r2SCAN+rVV10 gives Cs2Ga6Ge3Te14 (P-3m1) a bulk modulus of 24 GPa.